Computed values

Compound, Symmetry, System, Theory, Remark, Result
Zr4PbC2Se, P-6m2, on the lattice of Zr4SnC2Se, PBEsol, -, density of states within about 0.2 eV of the Fermi level 0.353 states/eV per atom; shear modulus (Hill average) 96.25 GPa; Young's modulus (Hill average) 238.6 GPa; elastic constant C11 266.2 GPa; elastic constant C12 78.23 GPa; elastic constant C13 103.0 GPa
CoRu₇, #225, +1.6% isotropic strain within the (001) plane, HSE12, -, "density of states within about 0.2 eV of the Fermi level 0.744 states/eV per atom; energy relative to the unstrained cell 12.05 meV/atom; mean in-plane stress, positive in tension 9.124 GPa"
VHf₂S₂Se₄, #8, -, r2SCAN+D3(BJ), -, density of states within about 0.2 eV of the Fermi level 0.354 states/eV per atom; spin polarisation near the Fermi level 67.32 %; largest spin moment on one atom 1.423 μB
Ga₂HgMnSr, #123, -, PBEsol+SOC, -, "density of states within about 0.2 eV of the Fermi level 0.386 states/eV per atom; largest spin moment on one atom 1.375 μB; largest orbital moment on one atom, in size 0.010 μB"
La₄O₃, #139, "biaxially strained by +1% in the (001) plane, cell otherwise fixed", optB88-vdW, -, density of states within about 0.2 eV of the Fermi level 0.748 states/eV per atom
AlZnY, #194, -3.6% isotropic strain within the (0001) plane, PBEsol, "doubtful: the average over energy may be far from the value at the Fermi level itself, and can even change the other way", density of states within about 0.2 eV of the Fermi level 0.575 states/eV per atom
RuScC₂, #129, -, PBEsol, -, density of states within about 0.2 eV of the Fermi level 0.533 states/eV per atom; shear modulus (Hill average) 57.71 GPa; Young's modulus (Hill average) 158.5 GPa; elastic constant C11 280.9 GPa; elastic constant C12 158.8 GPa; elastic constant C13 159.7 GPa
In₅SiS₄, #87, fixed Sc₅SiS₄ cell, rMS-RPBEl, -, density of states within about 0.2 eV of the Fermi level 0.224 states/eV per atom
YMg₃Te₄, #65, -, PBEsol+SOC, -, density of states within about 0.2 eV of the Fermi level 0.370 states/eV per atom
PtCu2Al4, C2/m, on the lattice of CoCu2Al4, HSE06, "doubtful: the k-mesh, or the interpolation on it, may be too coarse", density of states within about 0.2 eV of the Fermi level 0.315 states/eV per atom
PdCo₂CrN, #123, -, HSE06, -, density of states within about 0.2 eV of the Fermi level 0.274 states/eV per atom; spin polarisation near the Fermi level -12.99 %; largest spin moment on one atom 2.836 μB
In₃Ir₄Ti, #139, -, PBEsol, -, density of states within about 0.2 eV of the Fermi level 0.356 states/eV per atom